Formula	Space group	Functional	Result
Cu₂ScSi	Cmcm, no. 63	r²SCAN	formation energy -0.47 eV/atom
NpSmN₂Te	P2₁/m, no. 11	r²SCAN	sizes of spin moments without 4f moments (with spin-orbit coupling, Np) 1.73 μB; sizes of spin moments without 4f moments (with spin-orbit coupling, N) 0.14 μB; net spin moment without 4f moments (with spin-orbit coupling) 1.91 μB per formula unit